DFT results

SCAN predicts that H$_{\mathrm{i}}^{0}$ in RbKSe$_{5}$ (Cm) (vs. pure elements, 28 atoms/cell) (remark: doubtful: it includes the strain energy of another functional's geometry) has a defect formation energy of 0.67 eV. SevenNet-0 (machine-learned potential) gives V$_{\mathrm{Si}}^{0}$ in YCuSi (P4/nmm) (vs. pure elements, 24 atoms/cell) a defect formation energy of 2.16 eV. PET-OMat-S (machine-learned potential) predicts that Se$_{\mathrm{Br}}^{0}$ (site 1 of 2) in Tl$_{2}$SeBr$_{6}$ (I4/m) (vs. pure elements, 36 atoms/cell) has a defect formation energy of 1.39 eV. rev-vdW-DF2 gives V$_{\mathrm{Nb}}^{0}$ in Ta$_{2}$NbRu (Fm-3m) (vs. pure elements, 32 atoms/cell) (remark: doubtful: it includes the strain energy of another functional's geometry) a defect formation energy of 1.98 eV. DFT (r2SCAN) gives V$_{\mathrm{N}}^{0}$ (site 6 of 7) in InGa$_{7}$N$_{7}$As (Pm) (vs. pure elements, 32 atoms/cell) (remark: doubtful: a reported test of magnetic order or of stability may not show what is said of it) a defect formation energy of 0.08 eV. hybrid DFT (HSE06) gives V$_{\mathrm{Cu}}^{0}$ in Nb$_{2}$Co$_{3}$Cu (R-3m) (vs. pure elements, 24 atoms/cell) (remark: doubtful: it includes the strain energy of another functional's geometry) a defect formation energy of -8.36 eV. DFT-PBEsol gives V$_{\mathrm{Pt}}^{0}$ (4-fold site) in LaPt$_{4}$Zn$_{2}$Al (R-3m) (vs. pure elements, 32 atoms/cell) a defect formation energy of 1.09 eV. DFT-PBEsol predicts that V$_{\mathrm{C}}^{0}$ (site 1 of 2) in Zr$_{5}$C$_{4}$N (C2/m) (vs. pure elements, 30 atoms/cell) (remark: doubtful: it relaxed to a cell whose proportions differ from the given one's by over 8%) has a defect formation energy of 1.33 eV. BEEF-vdW predicts that V$_{\mathrm{C}}^{0}$ (site 3 of 3) in Nb$_{2}$Ti$_{3}$C$_{5}$ (R-3m) (vs. pure elements, 40 atoms/cell) (remark: doubtful: it includes the strain energy of another functional's geometry) has a defect formation energy of 0.76 eV. optB88-vdW gives V$_{\mathrm{S}}^{0}$ (site 1 of 7) in TaMo$_{3}$S$_{7}$Te (P3m1) (vs. pure elements, 36 atoms/cell) (remark: doubtful: it includes the strain energy of another functional's geometry) a defect formation energy of 3.40 eV. WC predicts that V$_{\mathrm{Ag}}^{0}$ in Heusler ScAg$_{2}$In (vs. pure elements, 64 atoms/cell) (remark: doubtful: it includes the strain energy of another functional's geometry) has a defect formation energy of 0.90 eV. SevenNet-0 (machine-learned potential) predicts that a neutral In-on-Ga antisite (site 1 of 2) in InGa3Al2N6 (P2) (24-atom cell, from the pure elements) has a defect formation energy of 1.66 eV.